When tetragonal SnPb4SSe4 (space group No. 107) is calculated with PET-MAD-S 1.6 (machine-learned potential) (remark: doubtful: it includes the strain energy of another functional's geometry), the heat of formation is -0.63 eV per atom.
Measurements on unstrained Se (trigonal, P3121) find a hole mass of 1.4 m_e (density-of-states). When trigonal Se (sheared by +6.75% between the [1-100] and [0001] axes) is calculated with PBE+D3(BJ), the mh* (harmonic average over directions) is 0.179 mₑ, the elastic strain energy is 12.07 meV atom⁻¹ and the τ_shear is 2.217 GPa.
When TiGeSi2N4O2 (space group P1) (+2.4% uniaxial strain along [010]) is calculated with PBEsol, the maximum distance from O to its first-shell neighbors is 1.805 Å and the ⟨ε⊥⟩ is -0.742 %.
We ran PW91 on cubic intermetallic HfCu (space group No. 221) (remark: doubtful: it includes the strain energy of another functional's geometry) and found that its energy per atom referenced to the Cm structure is 32.77 meV atom⁻¹.
We ran AM05 on tetragonal CdCuO2 (cadmium copper oxide) (space group No. 123) (cell parameters taken from CaCuO2) and found that its DOS near EF (about ±0.2 eV) is 0.198 states/eV per atom and its mean Fermi speed is 5.997 10⁵ m/s.
We ran PBEsol on orthorhombic WNbO4 (tungsten niobium oxide) (space group No. 65) and found that its DOS near EF (about ±0.2 eV) is 0.472 states/eV per atom.
When ScAlO3 (space group C2/m) (-0.75% uniaxial strain along [100]) is calculated with PBEsol, the elastic strain energy is 0.425 meV atom⁻¹ and the axial stress under uniaxial loading (tensile positive) is -1.379 GPa.
When hexagonal InAlO2 (indium aluminum oxide) (space group No. 194) is calculated with PBEsol, the a is 2.898 Å, the c-axis length is 12.87 Å, the ρ_calc is 6.165 g cm⁻³ and the ⟨dNN⟩ is 2.011 Å.